Calculated properties

| compound | symmetry | case | method | remark | result |
|---|---|---|---|---|---|
| cubic Al | Fm-3m | step running along the [011] direction on the (100) facet, no reconstruction, monolayer-high, from the (11 -1 1) vicinal surface with 15.6 Å wide terraces | RPBE on rescaled PBEsol geometries | the same calculation in r2SCAN+rVV10 missed its lab check; not converged with the slab's thickness or the k-mesh | step energy per repeat unit along the edge 99 meV; step energy per unit length 34.6 meV/Å |
| wurtzite GaN | P63mc | vacancy on the Ga sublattice, ground-state structure at each charge state q | r²SCAN | the spin is unsure; not checked against measurements | V_rel (q = 0) 2.6 Å3; dE_f/dε for biaxial strain in the (001) plane, tension positive, q = 0 -46 meV/%; strain derivative of the defect formation energy under uniaxial tension along [100], charge state 0 -16 meV/% |
| dissociation of gaseous RuH2(PF3)2⁻ into RuH2(PF3) and PF3⁻ | - | - | ωB97M-V//ωB97X-D3(BJ) | not checked against measurements | dissociation energy D_0 3.97 eV |
| monoclinic AlCu | C2/m | Co-for-Al substitution, 2d Wyckoff site of Al, cell setting with β = 125° | PBEsol | not checked against measurements; it's magnetic in only some functionals | formation energy above that of the most favorable Co site, at the Cu-rich extreme where the formation energy of a native defect falls to zero 1.12 eV; formation energy above that of the most favorable Co site, at the Al-rich extreme where the formation energy of a native defect falls to zero 2.05 eV; defect formation energy relative to the lowest-energy Co site, with chemical potentials halfway between their extremes 1.59 eV |